First-principles data

[GGA-PBEsol] TiWO5 [Pmn21], (100) surface, 3.8 Å film: ionization potential = 6.9 eV
[HSE06@PBE] tetragonal BaSnF4 (barium tetrafluorostannate) [P4/nmm, No. 129], 2D form, 2L: ionization potential = 6.3 eV
[HSE06@PBE] orthorhombic BaTa2O6 (barium metatantalate) [Pbam, No. 55], (100) facet, d_slab = 9.1 Å: ionization potential = 7.0 eV
[GGA-PBE] trigonal Ga3P2Sb (11-20) surface [P3m1, No. 156], d_slab = 4.0 Å: ionization potential = 5.3 eV
[GGA-PBEsol] Sr2TiSnO6 [I4/m], (100) surface, 8.4 Å film: ionization potential = 6.2 eV
[PBE0@PBE] cubic CsO4Cl (001) surface [F-43m, No. 216], d_slab = 4.0 Å: ionization potential = 8.6 eV
[LDA] trigonal ZnSiN2 (zinc silicon nitride) [P3m1, No. 156], (11-20) facet, d_slab = 9.2 Å: ionization potential = 5.5 eV
[r²SCAN] tetragonal bismuthyl bromide, 2D form, 2L: ionization potential = 7.4 eV [measured: BiOBr (P4/nmm): ionisation energy 5.94 eV (as-prepared powder, UPS)]
[HSE] rock-salt yttrium mononitride (110) surface [Fm-3m, No. 225], d_slab = 10.3 Å: ionization potential = 3.4 eV
[PBE+D3(BJ)] wurtzite magnesium telluride (11-20) surface, d_slab = 20.5 Å: ionization potential = 5.8 eV
[PBE+D3] tetragonal BeCdSn2P4 (100) surface [I-4, No. 82], d_slab = 8.5 Å: ionization potential = 4.7 eV
[HSE06@PBE] orthorhombic YNbO4 (yttrium niobate) [Imm2, No. 44], (010) facet, d_slab = 9.9 Å: ionization potential = 7.9 eV
[HSE06@PBE] BiAsSeTe2 [R3m], sheet, 1 layer (remark: doubtful): ionization potential = 5.4 eV
[GGA-PBEsol] trigonal Sn3SeTe2 (10-10) surface [P-3m1, No. 164], d_slab = 15.1 Å: ionization potential = 4.3 eV
[PBE+D3(BJ)] trigonal HfSSe [P3m1, No. 156], 2D form, layer number N = 1: ionization potential = 5.7 eV
[HSE06@PBE] brucite H2MgO2 [P-3m1], sheet, 2 layers: ionization potential = 5.9 eV